formula, system, method, remark, result
interstitial O in amorphous In-Zn oxide (In:Zn = 1:3), "at a site where it rests at charge 0 as a peroxide ion, with O bonded to Zn at 1.99 Å, In at 2.20 Å, In at 2.52 Å, and O bonded to Zn at 1.95 Å, In at 2.14 Å", HISS, "a learned potential made the glass; not checked against measurements, and a related check on crystals missed; a single hole may be bound too weakly; one site in one model", (−/0) level's depth below the conduction band minimum 0.52 eV; (2−/−) level's depth below the conduction band minimum 1.07 eV; (−/0) level relative to the valence band maximum 2.52 eV; (2−/−) level relative to the valence band maximum 1.97 eV
"Cl-doped amorphous In-Ga-O (one Cl_O, In:Ga = 1:2)", "O site, d(Ga–O) = 1.84, 1.88 Å and d(In–O) = 2.17 Å in the defect-free cell", HSE06 (relaxed in HSE06), a learned potential made the glass; not checked against measurements; one site in one model; includes a lasting rearrangement of the glass, (−/+) level's depth below the conduction band minimum -0.57 eV
single F-for-O substitution in amorphous-phase InGaZnO₄, "original O-site coordination: 1 Zn + 3 In at 1.97, 2.06, 2.20 and 2.21 Å, respectively", HSE, "a learned potential made the glass; not checked against measurements; one site in one model; the ion has left its site, so it's more like an interstitial near a neutral vacancy", (−/+) level's depth below the conduction band minimum 0.02 eV
interstitial oxygen in amorphous indium gallium zinc oxide (In:Ga:Zn = 3:1:1), "at a site where it rests at charge 0 as a peroxide ion, with O bonded to Ga at 1.95 Å, Zn at 2.14 Å, In at 2.30 Å, and O bonded to Zn at 2.09 Å, In at 2.26 Å, In at 2.43 Å", r²SCAN, "a learned potential made the glass; not checked against measurements, and a related check on crystals missed; the RPA puts such levels lower in energy; one site in one model; includes a lasting rearrangement of the glass", (2−/0) level's depth below the conduction band minimum 0.60 eV
interstitial O in non-crystalline In-Ga oxide of metal ratio In:Ga = 2:1, "local structure when q = 0: peroxide unit, O–Ga/O–In = 1.90/2.28 Å for one O and 1.89/2.48 Å for the other", r²SCAN, "a learned potential made the glass; not checked against measurements, and a related check on crystals missed; the RPA puts such levels lower in energy; one site in one model", (2−/0) level's depth below the conduction band minimum 0.59 eV
O vacancy in a-Ga₂O₃, "mean for 25 oxygen sites, each surrounded by 3 Ga", HSE, a learned potential made the glass; not checked against measurements; the RPA puts such levels lower in energy, "+2/0 charge transition level below the conduction-band edge, without any site change between charge states 0.78 eV"
self-trapped holes (a peroxide at charge +2) in amorphous In-Ga-Zn oxide (In:Ga:Zn = 1:3:6), "on atoms within a few Å of an O site at the top of the valence band, originally bonded to Zn at 1.96 Å, Zn at 1.96 Å, Zn at 2.02 Å, Zn at 2.04 Å", r²SCAN, "a learned potential made the glass; not checked against measurements, and a related check on crystals missed; one site in one model; the holes would rather be in the valence band", (0/2+) level's depth below the conduction band minimum 1.45 eV; (0/2+) level relative to the valence band maximum -0.10 eV
fluorine-on-oxygen substitutional defect in amorphous indium-gallium-zinc oxide (In:Ga:Zn molar ratio of 1:1:2), "O site, d(Ga–O) = 1.84, 1.88 Å and d(Zn–O) = 1.97 Å in the defect-free cell", HISS, a learned potential made the glass; not checked against measurements; one site in one model; includes a lasting rearrangement of the glass, (−/+) level's depth below the conduction band minimum -0.65 eV
interstitial oxygen in amorphous indium gallium zinc oxide (In:Ga:Zn = 4:2:3), "site relaxing to an O–O peroxide dimer in the 0 charge state, with neighbors Ga at 1.92 Å and Zn at 2.08 Å on one end, two Zn at 1.94 and 1.99 Å on the other", HSE06 (relaxed in HSE06), "a learned potential made the glass; not checked against measurements, and a related check on crystals missed; one site in one model", (−/0) level's depth below the conduction band minimum 0.43 eV; (2−/−) level's depth below the conduction band minimum 1.26 eV; (2−/0) level relative to the valence band maximum 1.45 eV; (−/0) level relative to the valence band maximum 1.86 eV; (2−/−) level relative to the valence band maximum 1.04 eV
interstitial H in non-crystalline Ga-Zn oxide of metal ratio Ga:Zn = 2:1, "structure 7, 168 atoms per cell", r²SCAN, a learned potential made the glass; not checked against measurements; the RPA puts such levels lower in energy, "charge transition level ε(+1/-1) below the CBM using the lowest-energy site of each charge state (-1 state restricted to the hydride) -0.46 eV; E_c − E(+1/-1), lowest-energy site for each charge state -0.39 eV"
interstitial oxygen in amorphous indium gallium zinc oxide (In:Ga:Zn = 1:2:1), "at a site where it rests at charge 0 as a peroxide ion, with O bonded to Zn at 2.04 Å, Zn at 2.04 Å, Zn at 2.05 Å, and O bonded to Ga at 2.01 Å, In at 2.20 Å", HISS, "a learned potential made the glass; not checked against measurements, and a related check on crystals missed; a single hole may be bound too weakly; one site in one model; includes a lasting rearrangement of the glass", (2−/−) level's depth below the conduction band minimum 2.06 eV; (2−/−) level relative to the valence band maximum 1.57 eV
N on O's site in amorphous In-Ga-Zn oxide (In:Ga:Zn = 5:1:6), "at an O site originally bonded to Zn at 1.99 Å, In at 2.05 Å, Zn at 2.12 Å, In at 2.31 Å", DD-PBE0, "a learned potential made the glass; not checked against measurements, and a related check on crystals missed; a single hole may be bound too weakly; one site in one model", (0/+) level's depth below the conduction band minimum 1.55 eV; (−/0) level's depth below the conduction band minimum 0.27 eV; (0/+) level relative to the valence band maximum 1.41 eV; (−/0) level relative to the valence band maximum 2.70 eV